First-principles data

Compound; Symmetry; System; Method; Remark; Result
MoBr4; C2/m, No. 12; neutral Vac_{Br} (site 2 of 3), 30-atom cell, Mo-rich; MACE-MPA-0 (machine-learned potential); doubtful: it includes the strain energy of another functional's geometry; formation energy 0.66 eV
ordered Ga0.25Al0.75P0.5As0.5; R3m, No. 160; neutral Vac_{P} (next to 3 Al and 1 Ga), 32-atom cell; r2SCAN+D3(BJ); -; "theoretical widest gap near the Fermi level 0.586 eV; theoretical gap between filled and empty levels 0.000 eV"